Computed values

We ran AM05 on CsOsF6 (cesium hexafluoroosmate(V)) in R-3m and found that its net spin moment is 0.38 μB/atom. We ran PET-MAD-S 1.6 (machine-learned potential) on the barium silver antimonide BaAg4Sb2 in R-3m and found that its C11 is 97.02 GPa, its C12 is 46.18 GPa, its C13 is 26.86 GPa, its C33 is 74.96 GPa and its C44 is 5.18 GPa. When C10Br8N2 in P21/c is calculated with MS-PBEl (remark: doubtful), the average electron effective mass is 2.92 m0. We ran PBEsol on SrSbAsO6 in P-31m and found that its k at 193 nm is 0.234, its static refractive index n(0) averaged over directions is 1.888 and its optical anisotropy Δn (ne − no) is -0.196. We ran MACE-MPA-0 (machine-learned potential) on MnFe3Al4 in P4/mmm and found that its Hill shear modulus is 84.68 GPa, its E_Hill is 210.2 GPa, its C11 is 197.8 GPa, its C12 is 104.3 GPa, its C13 is 109.5 GPa and its C33 is 177.4 GPa. We ran r2SCAN on Ge7Si2C in R3m (at 12 GPa) and found that its volume change is -10.65 %. When C11b NbSi2 in I4/mmm (+4.5% shear strain between [100] and [001]) is calculated with MGGAC, the computed band gap is 0.00 eV. As measured, unstrained NbSi2 (phase not stated) has a band gap of 0 eV (metallic, no gap). When the molybdenum cobalt silicide Mo2Co3Si4 in Imm2 (ε_biax = +1.2% in the (001) plane) is calculated with r2SCAN, the unit-cell parameter a is 3.893 angstrom, the lattice parameter b is 11.73 angstrom, the unit-cell parameter c is 5.413 angstrom, the theoretical density is 6.465 g/cc, the mean distance to the closest neighbouring atom is 2.354 angstrom and the shortest Mo nearest-neighbour distance is 2.366 angstrom. When Ag4InGaB2S8 in C2 is calculated with LDA, the computed min. direct gap is 1.318 eV. When intermetallic Fe6CoPt2Ni in P4mm (at 7.5 GPa) is calculated with PBEsol+DMFT, the largest persistent d-electron local moment in the paramagnet is 2.639 μB and the maximum equal-time d-shell moment is 2.848 μB. We ran r²SCAN+SOC on Sc6AsP2Sb3 in C2/m (ε_biax = -1% in the (010) plane) and found that its computed band gap is 0.00 eV. When NaZnSeH in R-3m is calculated with PET-OMAD-S (machine-learned potential), the C44 is 17.60 GPa, the νH is 0.262, the polycrystalline longitudinal elastic wave velocity vl is 3.917 km/s, the transverse elastic wave velocity in the polycrystal is 2.225 km/s and the Debye temperature from elastic constants is 280.6 K. When HfZrIn6 in P4/nmm is calculated with r2SCAN, the volume per atom is 22.2 Å³/atom. We ran HSE06+BSE on H2GaCl5 in P1 and found that its binding energy Eb of the lowest-energy direct exciton is 2.091 eV, its photon energy of the first optically allowed exciton resonance is 4.295 eV and its 589 nm refractive index with excitonic contributions included is 1.734. We ran MACE-MPA-0 (machine-learned potential) on La2FeRu2Ni in C2/m and found that its bulk modulus B0 is 112 GPa. When La5AgS8 in I-4 (-0.8% biaxial strain in the (100) plane) is calculated with HSE06, the computed band gap is 2.51 eV. We ran r2SCAN on Sc6Co3AsP2 in C2 (at 7.5 GPa) and found that its unit-cell parameter a is 8.277 angstrom, its lattice parameter b is 9.615 angstrom, its unit-cell parameter c is 5.132 angstrom, its theoretical density is 5.116 g/cc, its mean distance to the closest neighbouring atom is 2.484 angstrom and its shortest Sc nearest-neighbour distance is 2.592 angstrom. When Rb5AuO2Se in P4/mmm is calculated with MACE-MPA-0 (machine-learned potential), the C44 is 7.09 GPa, the νH is 0.290, the polycrystalline longitudinal elastic wave velocity vl is 3.004 km/s, the transverse elastic wave velocity in the polycrystal is 1.633 km/s and the Debye temperature from elastic constants is 169.1 K. We ran r2SCAN on the silver chromium oxide Ag2CrO2 in P-3m1 (UUD spin structure) (remark: doubtful) and found that its total energy with respect to the solution started from parallel spins is 22.15 meV per Cr atom. When Cs4Ca4AsPSb2 in Aem2 is calculated with HSE06 (remark: doubtful: it includes the strain energy of another functional's geometry), the total-energy difference E − E(ordered I4mm) is -7.550 meV/atom. When the copper gallium aluminum oxide Cu2GaAlO4 in P-3m1 is calculated with LDA, the average electron effective mass is 0.55 m0. When NiSb2O6 (nickel antimonate) in Cmmm is calculated with PBEsol, the volume per atom is 11.3 Å³/atom. We ran r2SCAN on intermetallic Mg3La3Pt2Pd in P-62m (ε_biax = -1% in the (0001) plane) and found that its volume per atom is 23.4 Å³/atom. We ran PBEsol on HfZrAg in P4/nmm and found that its density of states within about 0.4 eV of the Fermi energy is 0.684 states/eV per atom and its total-energy difference E − E(ordered P4/mmm) is 0.169 meV/atom.